Computed values

r²SCAN gives Ta3C2 (R-3m) an in-plane strain for the best match to the AlN(0001) substrate without symmetry breaking of 0.9 %, a minimal coincident interface area (MCIA) with AlN(0001) at 2% tolerance of 8 Å², an in-plane strain for the best simple symmetry-conserving match to (0001)-oriented AlN of 0.9 % and an epitaxial strain on AlN(0001) (best simple match) of 0.9 %.
r²SCAN gives HfMoC2 (P63/mmc) an in-plane strain for the best match to the AlN(0001) substrate without symmetry breaking of 0.6 %, a minimal coincident interface area (MCIA) with AlN(0001) at 2% tolerance of 8 Å², an in-plane strain for the best simple symmetry-conserving match to (0001)-oriented AlN of 0.6 % and an epitaxial strain on AlN(0001) (best simple match) of 0.6 %.